{"compound": "substitutional N on the O site near the interface of SiO2 on the polar faces of Al0.25Ga0.75N", "system": "2.1 Å into amorphous SiO2 from interface 2 (N face, (000-1), of Al0.25Ga0.75N against SiO2), site bonded to 1 Ga + 1 Si", "method": "HSE06 hybrid DFT", "remark": "one site in one model; this method missed its lab check", "isotropic N-14 hyperfine coupling of the atom with the most spin (charge state +2) [MHz]": 44.5}
{"compound": "4H-silicon carbide", "system": "vacancy-scandium pair (V_C–Sc_Si), hexagonal C site plus cubic (k) Si site, M(q = 0) = 1 μ_B, M(q = -1) = 0 μ_B", "method": "r2SCAN + one-dimensional multiphonon theory with HSE06 coupling", "remark": "the spin is unsure; from an extrapolated curve; other routes probably dominate; such values missed their lab check badly, and real capture can be far faster", "direct multiphonon capture cross-section at 300 K (hole capture at charge -1) [cm²]": 3e-22}
{"compound": "gas-phase ligand exchange Ni(Me-amd)2 + AlH3 → NiH(Me-amd) + AlH2(Me-amd)", "system": "Me-amd: N,N'-dimethylacetamidinate", "method": "transition-state theory with Eckart tunneling on ωB97M-V//ωB97X-D3(BJ)", "remark": "not checked against measurements; in ωB97M-V at 300 °C it's limited by collisions, so only an upper bound; needs a change of spin, so may be far slower; overstated, as the saddle lies below the reactants; the pair may be trapped as a complex", "log10 of the rate constant in cm³ molecule⁻¹ s⁻¹ (100 °C, triplet path, high-pressure limit)": -9.4, "log10 of the rate constant in cm³ molecule⁻¹ s⁻¹ (200 °C, triplet path, high-pressure limit)": -9.3, "log10 of the rate constant in cm³ molecule⁻¹ s⁻¹ (300 °C, triplet path, high-pressure limit)": -9.3, "log10 of the rate constant in cm³ molecule⁻¹ s⁻¹ (400 °C, triplet path, high-pressure limit)": -9.2}
{"compound": "zinc-blende GaP", "space_group": "F-43m", "system": "Te on P's site next to a vacancy of P, in its lowest form at each charge", "method": "r2SCAN meta-GGA", "remark": "not checked against measurements", "lowest principal value of the elastic dipole (positive if it expands the crystal) (charge 0) [eV]": -8.3, "middle principal value of the elastic dipole (positive if it expands the crystal) (charge 0) [eV]": -6.4, "highest principal value of the elastic dipole (positive if it expands the crystal) (charge 0) [eV]": 7.8}